| crystal | space group | case | functional | CQ(⁶⁹Ga) [MHz] | site spin magnetisation (Voronoi-cell integration) [electrons] |
|---|---|---|---|---|---|
| β-gallium oxide | No. 12 | complex formed by magnesium on the gallium site and indium on the gallium site, charge +1, spin 1, on the Ga site with 6 O at a mean 2.00 Å and the Ga site with 6 O at a mean 2.00 Å, about C1 symmetry, nucleus: Ga with 4 O at 1.81 to 1.91 Å, 3.65 Å from the atom with the most spin | DD-PBE0 on HSE06 geometries | 32.8 | -0.005 |
| wurtzite GaN | P63mc | Fe on Ga's site next to Zn on Ga's site, charge -1, spin 5/2, about Cs symmetry, nucleus: Ga with 4 N at 1.91 to 1.96 Å, 3.19 Å from the atom with the most spin, mean of 2 alike | r2SCAN on HSE06 geometries | -10.6 | 0.010 |